Q: What does r²SCAN+U give for the (10-11) surface of NiPdF6 (space group R-3) (ending in half a plane of Ni over F)?
A: The surface energy is 0.9 J/m^2.

Q: What does r²SCAN give for the monoclinic LaNiGa (001) surface (space group P2_1/c) (LaGa termination above Ni)?
A: The surface energy is 1.4 J/m^2.

Task: estimate the r²SCAN+rVV10 result for the trigonal WSeS (0001) surface (space group P-3m1) (S termination above W, S and Se).
Answer: surface energy 0.2 J/m^2

Task: estimate the r²SCAN result for the A15 Zr3Au (211) surface (Zr termination above ZrAu).
Answer: surface energy 1.8 J/m^2